In the lab, TaGe1.5Si0.5 (alloy) shows a band gap of 0 eV (metallic, no gap). DFT-HSE06 predicts that Ta2SiGe3 (C2) has a calculated E_g of 0.00 eV.

AM05 gives Cu3GeN (Pm-3m) a calculated E_g of 0.00 eV.